Computed values

formula  case  functional  remark  free-surface segregation energy from a substitutional site in bulk Ir (negative if bound) (solute on the Si3N4 fracture surface) [eV]
Zr at the coincidence interface of Ir(111) with β-Si3N4(0001)  one solute atom per 1.60 nm², matched at 25:3 surface cells, rotated by 30°, Si3N4 strained by 3.2% and 3.2%  r2SCAN meta-GGA  not checked against measurements; an idealized interface, with no sites tried inside the Si3N4; the fracture surfaces are metastable; includes a transfer of charge that parted faces wouldn't have  0.55